Calculated properties

## cleavage of the Mo–O bond by aqueous F⁻ in the MoO<sub>2</sub>(OH)-OMoO<sub>2</sub>OH cluster model of MoO<sub>3</sub>, with 2 extra explicit water molecules and 1 M etchant, route where the new group first attaches to the metal
PBE0-D3(BJ)/SMD//B3LYP-D4 results
remark: this method missed its lab check; the change with temperature is unreliable; the metal has fewer neighbors than in many solids, so may react far more easily than its film; the metal may hold too few waters; ωB97M-V's barriers on metals are below measured ones; forms with a further bridge, which can be much lower, were left out
log₁₀(k<sub>TST</sub>/s⁻¹) per bond (80 °C, [etchant] = 1 M): 8.6

## the aqueous cleavage of the Sc-O bond of Sc(OH)F(H2O)-OSc(OH)2(H2O) (a cluster model of Sc2O3) by HCl, 3 further explicit waters, etchant at 1 mol/L, its parts already together, a path on which the metal first binds the new group
r2SCAN-D4/SMD//B3LYP-D4 results
remark: this method missed its lab check; the change with temperature is unreliable; the metal has fewer neighbors than in many solids, so may react far more easily than its film; the metal may hold too few waters; ωB97M-V's barriers on metals are below measured ones; forms with a further bridge, which can be much lower, were left out
lg(k/s⁻¹) per bond from Eyring theory at 80 °C and c(preassociated etchant) = 1 mol/L: 5.7